{"compound": "C5H9N2O8Tm", "space_group": "C222_1", "method": "r²SCAN+rVV10", "rms displacement along one axis at 0 K (N) [Å]": 0.087, "rms displacement along one axis at 0 K (H) [Å]": 0.159, "rms displacement along one axis at 0 K (Tm) [Å]": 0.033, "rms displacement along one axis at 0 K (C) [Å]": 0.070, "rms displacement along one axis at 0 K (O) [Å]": 0.072}